DFT results

With DFT (r2SCAN), we obtain for Na3Pu2ZrS6 (C2/m, No. 12) a closest Zr–S contact distance of 2.63 Å, a closest Pu–S contact distance of 2.79 Å and a closest Na–S contact distance of 2.86 Å.
Calculations on Sr2NiPtO6 (P21/c, No. 14) with r2SCAN+U yield a closest Pt–O contact distance of 1.95 Å, a closest Ni–O contact distance of 2.04 Å and a closest Sr–O contact distance of 2.51 Å.
Calculations on Ca2Zn6Ge3 (P-62m, No. 189) with DFT (r2SCAN) yield a closest Zn–Ge contact distance of 2.48 Å, a Zn–Zn nearest-neighbor distance of 2.48 Å and a closest Ca–Ge contact distance of 3.16 Å.
With DFT (r2SCAN), we obtain for ScMnPdPt (Pmmm, No. 47) a closest Mn–Pt contact distance of 2.77 Å and a closest Sc–Pd contact distance of 2.77 Å.
With r2SCAN+U, we obtain for Ni3Mn3Te2O16 (Cm, No. 8) a closest Mn–O contact distance of 1.85 Å, a closest Ni–O contact distance of 1.86 Å and a closest Te–O contact distance of 1.89 Å.
With DFT (r2SCAN), we obtain for Sc3Ag2Al (Cmmm, No. 65) a closest Sc–Ag contact distance of 2.87 Å and a closest Sc–Al contact distance of 2.95 Å.
With DFT (r2SCAN), we obtain for Cu2MgF6 (Pnnm, No. 58) a closest Cu–F contact distance of 1.88 Å and a closest Mg–F contact distance of 1.97 Å.
Calculations on In3Ga2F9 (R-3c, No. 167) with DFT (r2SCAN) yield a closest Ga–F contact distance of 1.84 Å and a closest In–F contact distance of 2.53 Å.